1. NaZnBi (Pnma), (301) surface: r2SCAN+rVV10 work function 3.16 eV
2. BHfOs$_3$ (Pm-3m, #221), (310) surface plane: GGA-PBEsol work function 4.81 eV